Computed values

Q: What does r²SCAN give for cubic La3CSb [Pm-3m]?
A: The volume is 27.9 Å³ per atom.

Task: estimate the r²SCAN+SOC result for the (10-10) hexagonal CaBi surface [P63/mmc] (12.6 Å thin film) (remark: doubtful).
Answer: work function 2.62 eV

Task: estimate the HSE06 result for the (100) tetragonal AgZn2AlSe4 surface [I-42m] (11.5 Å thin film).
Answer: mean distance to the nearest neighbour 2.393 Å, distance between the film's outermost nuclei 11.84 Å and shortest distance between two atoms 2.292 Å

Task: estimate the HSE06 result for the (100) tetragonal LaPd5Ag2 surface [I4/mmm] (8.3 Å thin film).
Answer: calculated band gap 0.00 eV

Q: What does HSE06 give for Sr3Al2P4 [C2/c]?
A: The calculated widest gap near the Fermi level is 1.972 eV and the calculated gap between filled and empty levels is 1.972 eV.

Q: What does r²SCAN give for tetragonal La2Pt4Al3Si [P-4m2]?
A: The lattice constant a is 4.336 Å and the lattice constant c is 10.19 Å.

Task: estimate the SevenNet-l3i5 (machine-learned potential) result for Ti2RuNiSb2 [I-42d].
Answer: shear modulus (Hill average) 41.59 GPa, Young's modulus (Hill average) 112.7 GPa, elastic constant C11 185.2 GPa, elastic constant C12 102.8 GPa, elastic constant C13 101.3 GPa and elastic constant C33 181.7 GPa

Task: estimate the PET-OMat-S (machine-learned potential) result for orthorhombic GdPd2Ga2Si [Cmmm].
Answer: shear modulus (Hill average) 53.83 GPa, Young's modulus (Hill average) 138.5 GPa, highest zone-centre vibration of the computed cell 320.4 cm⁻¹, energy of mixing from GdPd2Ga3 and GdPd2Si3 in the P6/mmm structure -11.47 meV/atom, Poisson's ratio (Hill average) 0.287 and longitudinal speed of sound in a polycrystal 4.609 km/s

Q: What does r²SCAN give for tetragonal In2Se5 [I4/m]?
A: The lattice constant a is 7.471 Å and the lattice constant c is 7.045 Å.

Q: What does HISS give for the (110) surface of Tl2Cu2SnSe4 [Fmm2] (16.0 Å film) (remark: doubtful: the cells may differ in a second way, such as a distortion that only some of them made, so their differences needn't come from the stated change)?
A: The electron affinity is 4.48 eV.

Task: estimate the r²SCAN+SOC result for the point defect Lu_Pd in CsCl-type PdCu (site fraction 1/16).
Answer: substitution energy -1.94 eV

Task: estimate the LDA result for the point defect V_Zn (q = 0) (site 3 of 3) in monoclinic MgCd2Zn3Se6 [Cm] (calculated in a cell of 36 atoms) (remark: doubtful: the moment doesn't fit the electron count, so bands are partly filled on this k-mesh).
Answer: net spin moment of the cell 1.054 μB and largest spin moment on one atom 0.228 μB

Task: estimate the optB88-vdW result for the point defect Ca_Sr (8-fold site) in orthorhombic Sr3PdP4 [Immm] (site fraction 1/12).
Answer: density of states within about 0.4 eV of the Fermi level 0.299 states/eV per atom

Q: What does N12 give for the point defect Pt_Co (12-fold site) in tetragonal YCo9Si2 [I41/amd] (site fraction 1/18) (remark: doubtful: it includes the strain energy of another functional's geometry)?
A: The substitution energy is -0.60 eV.

Task: estimate the vdW-DF-cx result for Hg substituting for Na in Cs2NaLi3As2 [Pm] (1 in 4) (remark: doubtful: it includes the strain energy of another functional's geometry).
Answer: substitution energy 0.25 eV

Task: estimate the LDA result for a neutral N vacancy (site 2 of 2) in Zr8Ga4CN3 [P-3m1] (48-atom cell).
Answer: density of states within about 0.4 eV of the Fermi level 0.432 states/eV per atom